A neutral In-on-Sr antisite in SrIn2N2 [P63/mmc] (40-atom cell) was studied in r2SCAN meta-GGA, where its mean outward shift of the defect site's first shell of neighbours equals -0.091 Å and its largest shift of a host atom equals 0.092 Å.

Within DFT (PBEsol), a neutral vacant selenium site (4-fold site) in Co9Se8 [I4/mmm, No. 139] (supercell size: 34 atoms) is found to have a mean outward shift of the defect site's first shell of neighbours of -0.593 Å and a largest shift of a host atom of 0.598 Å.

Within r2SCAN meta-GGA, a neutral selenium-on-tellurium antisite (site 2 of 2) in ordered CdSe0.2Te0.8 [I-4m2, No. 119] (supercell size: 30 atoms) is found to have a mean outward shift of the defect site's first shell of neighbours of -0.137 Å and a largest shift of a host atom of 0.147 Å.

A neutral vacant platinum site in NbPtCu [P-6m2, No. 187] (supercell size: 36 atoms) was studied in r2SCAN meta-GGA, where its mean outward shift of the defect site's first shell of neighbours equals -0.164 Å and its largest shift of a host atom equals 0.847 Å.

A neutral vacant cobalt site (next to 8 Co) in Fe3Co5 [R-3m, No. 166] (supercell size: 32 atoms) was studied in r2SCAN meta-GGA, where its mean outward shift of the defect site's first shell of neighbours equals 0.002 Å and its largest shift of a host atom equals 0.025 Å.

A neutral Si-on-Cu antisite in TbCuSi [P63/mmc] (24-atom cell) was studied in DFT (PBEsol), where its mean outward shift of the defect site's first shell of neighbours equals 0.031 Å and its largest shift of a host atom equals 0.031 Å.

Within r2SCAN meta-GGA, a neutral silver-on-indium antisite in AuAg6In2 [C2/m, No. 12] (supercell size: 36 atoms) is found to have a mean outward shift of the defect site's first shell of neighbours of -0.025 Å and a largest shift of a host atom of 0.056 Å.

Within r2SCAN meta-GGA, a neutral vacant carbon site (next to 1 Nb and 5 Zr) in Zr3NbC4 [Cmmm, No. 65] (supercell size: 32 atoms) is found to have a mean outward shift of the defect site's first shell of neighbours of 0.091 Å and a largest shift of a host atom of 0.157 Å.

A neutral vacant nitrogen site in Sr2PtNSb [P4/mmm, No. 123] (supercell size: 30 atoms) was studied in r2SCAN meta-GGA, where its mean outward shift of the defect site's first shell of neighbours equals -0.342 Å and its largest shift of a host atom equals 0.342 Å.

A neutral yttrium-on-gallium antisite (10-fold site) in YGa3 [C2/m, No. 12] (supercell size: 36 atoms) was studied in r2SCAN meta-GGA, where its mean outward shift of the defect site's first shell of neighbours equals 0.105 Å and its largest shift of a host atom equals 0.399 Å.

Within r2SCAN meta-GGA, a neutral Ga vacancy in CaRh3Ga2 [P6/mmm] (36-atom cell) is found to have a mean outward shift of the defect site's first shell of neighbours of -0.052 Å and a largest shift of a host atom of 0.101 Å.

A neutral selenium-on-molybdenum antisite in NbMoS2Se2 [P-6m2, No. 187] (supercell size: 24 atoms) was studied in r2SCAN+D3(BJ), where its mean outward shift of the defect site's first shell of neighbours equals 0.111 Å and its largest shift of a host atom equals 0.167 Å.